{"formula": "Y₂InN₃", "sg": "C2/m, #12", "xc": "MACE-MPA-0+D3(BJ) (machine-learned potential)", "bulk modulus [GPa]": 160}
{"formula": "In3Al2N4Sb", "sg": "Cm", "xc": "PET-OMAD-S (machine-learned potential)", "bulk modulus [GPa]": 114}